single Ru adatom on Cr-substituted Cu(111) (Cr in 1/4 of the top layer); transition-state theory on r²SCAN+rVV10 with PBEsol's prefactor (remark: not checked against measurements; the search for paths was incomplete; the program warned about an electronic state; functionals disagree on its spin; the added element's arrangement is assumed; the prefactor is assumed, and may be tenfold off); rate per path of exchange with a surface atom (25 °C) 0.35 s⁻¹; rate per path of exchange with a surface atom (100 °C) 120 s⁻¹; rate per path of exchange with a surface atom (250 °C) 99000 s⁻¹; rate per path of exchange with a surface atom (400 °C) 4.1e+06 s⁻¹
single Cu adatom on Zn-substituted Al(111) (Zn in 1/4 of the top layer); transition-state theory on r²SCAN+rVV10 (remark: not checked against measurements; the added element's arrangement is assumed; the prefactor is assumed, and may be tenfold off); rate per path of exchange with a surface atom (25 °C) 6.2e+10 s⁻¹; rate per path of exchange with a surface atom (100 °C) 1.3e+11 s⁻¹